We ran GGA-PBEsol on the band of the bend of OH bonded to Al and Zn (mixed with the bend of OH bonded to two Zn; the higher in wavenumber of 2 such; one mode per cell) at the reacting site after the step O-AlCl2* + H2O → O-AlCl(OH)* + HCl (earlier: AlCl3 monomer binds at O-H and loses Cl as HCl) on InGaZnO<sub>4</sub> (amorphous, surface OH: 6.9 nm⁻²) (supercell cross-section 1.2 nm²) (remark: not checked against measurements; one small patch, and a learned potential made the glass; the product may have lower forms; rough, from few k-points) and found that its infrared band strength per cell, summed over the two in-plane axes is 380 km/mol.
We ran rev-vdW-DF2 on HCO on Ir(211) in the presence of preadsorbed EtCp (1.6 ligands/nm²) (cell cross-section 1.82 nm^2) and found that its adsorbate net charge from Bader charge analysis is -0.40 e, its adsorbate-induced work function change is -0.02 eV and its highest harmonic wavenumber of the adsorbate is 2868 1/cm.
When an O atom (neighbours Zn at 2.02 Å (which has 3 O), Zn at 2.11 Å (4 O), In at 2.20 Å (5 O), In at 2.22 Å (5 O); 3.0 Å from the defect) at an O vacancy holding one H (charge +1; as H on metal; the missing O was bonded to 4 Zn; nearest metals Zn at 1.9 Å, Zn at 2.0 Å, Zn at 2.2 Å, Zn at 2.3 Å and Zn at 2.7 Å) in amorphous indium zinc oxide with an atomic In:Zn ratio of 1:5 is calculated with r²SCAN (remark: not checked against measurements; a learned potential made the glass; without the cell's charged background, about 0.2 eV higher per unit of positive charge; with the core hole its sign may differ), the initial-state ΔBE(O 1s) vs. the O mean in the defect-free film is 0.33 eV and the initial-state contribution to the O 1s binding energy shift, referenced to the same atom with no defect present is 0.42 eV.
We ran HSE06 ΔSCF on r2SCAN+rVV10 geometries on a Ge atom (in GeI2; bonded to 2 I, and to 2 O of the surface) of the adsorbed product of the step O-H* + O-GeI3* → (O)2GeI2* + HI (earlier: GeI4 binds at O-H and loses I as HI) on a-SiO<sub>2</sub> functionalized with OH at 4.1 groups/nm² (0.69 nm⁻² coverage) (remark: its lab check passed, but had no case like this; one small patch, and a learned potential made the glass; the surface is metastable, as it has a lower form; a 3p hole stands in for the 3d one; the product may have lower forms) and found that its Ge 3d5/2 binding energy (referenced to the vacuum level of the adsorbate-free surface, calibrated to one measured line) is 38.40 eV.
We ran HSE06 ΔSCF on r2SCAN geometries on Zr on Y's site next to interstitial O in cubic Y2O3 in Ia-3 (charge -1, on the Y site with 6 O at 2.25 to 2.33 Å, atom: Y with 7 O at 2.25 to 2.45 Å, 2.3 Å from the defect) (remark: such values missed their lab check, which had only other elements) and found that its Y 3d binding energy shift with respect to the corresponding site in the pristine bulk is -0.35 eV and its Y 3d core-level binding energy shift relative to the average over Y sites in the perfect crystal is -0.38 eV.
We ran r2SCAN+rVV10 on the etch step *RuOCl + *Cl → RuOCl2(g) (the Ru is an adatom, and takes Cl from the terrace) on Ru(10-10) whose terrace holds 6.5 Cl atoms per nm² (0.92 nm^2 surface supercell) (remark: r2SCAN+rVV10's magnetism here may be an artefact; the saddle may be that of another motion) and found that its ruthenium-chlorine distance in the transition-state geometry, for the bond that forms is 2.65 angstrom, its Ru-Cl distance at the transition state, a bond that the reaction breaks, shorter of two is 2.64 angstrom, its Ru-Cl interatomic distance at the saddle point, longer of two bonds the reaction breaks is 3.43 angstrom and its lower bound on the imaginary-mode wavenumber of the transition state is 167 1/cm.
We ran DD-RSH-CAM on a Gd-on-Sb substitution (Gd<sub>Sb</sub>) in BiSbTe<sub>3</sub> in #10 (ordered alloy) (remark: this method missed its lab check) and found that its stable dopant charge state q (the only one) is 0.00 e.
When the product complex (PC) for the ligand exchange W(CH<sub>3</sub>)<sub>3</sub>F<sub>3</sub>(g) + Al(CH<sub>3</sub>)<sub>3</sub>(g) → W(CH<sub>3</sub>)<sub>4</sub>F<sub>2</sub>(g) + Al(CH<sub>3</sub>)<sub>2</sub>F(g) (multiplicity: singlet) is calculated with ωB97M-V//ωB97X-D3(BJ) (remark: not checked against measurements), the enthalpy at 298 K with respect to the infinitely separated reactants is -165.2 kJ/mol.
When Ga on Zn's site next to a vacancy of O in wurtzite ZnO in P63mc (net spin 1 μB at charge +2 and 0 μB at charge +1) is calculated with DD-r2SCAN (remark: one charge is never the lowest (negative U); the pair isn't bound at some charges; from an extrapolated curve; such barriers missed their lab check, and real ones can be far lower), the classical hole trapping barrier from configuration-coordinate potential energy curves, defect charge +1 before capture is 0.01 eV.
When Sc impurity in Al<sub>2</sub>Cu in #140 (element-rich limits at μ<sub>i</sub> = μ<sub>i</sub>(pure element) or where a vacancy formation energy reaches zero, other compounds neglected) is calculated with PBEsol on r2SCAN geometries (remark: the same calculation in r2SCAN missed its lab check; this route is in doubt), the Q (V_Al mechanism, equilibrium, Cu-rich, from the most stable site) is 1.75 eV and the equilibrium activation energy Q for diffusion via Al vacancies in the Al-rich limit, measured from its lowest-energy site is 2.01 eV.
When an antiparallel MgBr<sub>2</sub>/SnSe<sub>2</sub> heterobilayer with AbC BaC stacking (MgBr<sub>2</sub> on top) (stacking listed bottom to top, anions in uppercase, layers strained to a common in-plane lattice constant) is calculated with optB86b-vdW (remark: not checked against measurements; sensitive to the choice of valence shells), the E − E(AbC AcB) is 1.34 meV per unit cell and the vdW gap d<sub>vdW</sub> (atomic plane to atomic plane) is 3.222 angstrom.
When the reaction Ti* + 4 F* + HCOOH(g) → Ti vacancy + TiF3(HCOO)(g) + HF(g) at a top Ti atom (originally bonded to 4 O and 2 F) on fluorinated anatase TiO2(101), with 10.3 F per nm² (1.16 nm² cell) is calculated with ωB97M-V//r2SCAN+rVV10 (remark: r2SCAN+rVV10 missed its lab check on which materials etch), the energy of the overall reaction per atom removed is 4.00 eV.
We ran r2SCAN on HSE06 geometries on a Co-on-Si substitution (Co<sub>Si</sub>) in zinc-blende GeSi in #216 (an ordered alloy, charge -1, spin 1, about Cs symmetry, nucleus: Si with 4 Ge at 2.39 to 2.41 Å, 3.92 Å from the atom with the most spin, mean of 2 alike) and found that its N↑ − N↓ in the atom's Voronoi cell is 0.019 electrons.
We ran r2SCAN+rVV10 on the reaction AlMe3 → AlMe2* + Me* (dissociative adsorption) on clean Pd(111) (periodic surface cell, 1.05 nm²) (remark: this method missed its lab check on barriers; r2SCAN+rVV10's magnetism here may be an artefact) and found that its activation barrier from the adsorbed state is 0.07 eV, its E<sub>TS</sub> relative to separated reactants is -2.13 eV and its reverse barrier is 0.29 eV.
When the Zn-Mo pair (Zn<sub>In</sub>–Mo<sub>In</sub>) in bixbyite In<sub>2</sub>O<sub>3</sub> in #206 (most stable configuration of each charge state) is calculated with HSE (remark: the supercell may bias an open shell's anisotropy; not checked against measurements), the shift of the defect formation energy on -1.5% hydrostatic volume change, q = +1, Fermi level pinned at the valence band maximum is -100 meV, the shift of the defect formation energy on +1.5% hydrostatic volume change, q = +1, Fermi level pinned at the valence band maximum is 86 meV, the formation energy relative to the unstrained crystal at -2% biaxial strain in the (001) plane, most stable orientation, defect charge +1, Fermi energy at the valence band edge is -147 meV, the formation energy relative to the unstrained crystal at +2% biaxial strain in the (001) plane, most stable orientation, defect charge +1, Fermi energy at the valence band edge is 101 meV, the change in defect formation energy at -1% strain under uniaxial stress along [110] for charge state +1, most favorable orientation, Fermi level at the VBM is -35 meV and the change in defect formation energy at +1% strain under uniaxial stress along [110] for charge state +1, most favorable orientation, Fermi level at the VBM is 6 meV.
When an O atom (neighbours Ga at 1.88 Å (which has 5 O), Ga at 1.96 Å (5 O), In at 2.19 Å (6 O), In at 2.33 Å (6 O)) in amorphous indium gallium oxide with an atomic In:Ga ratio of 1:5 (defect-free quenched configuration #4) is calculated with r2SCAN ΔSCF (remark: not checked against measurements; a learned potential made the glass), the XPS chemical shift ΔE<sub>b</sub> of the O 1s level relative to its mean in the defect-free film is 0.01 eV.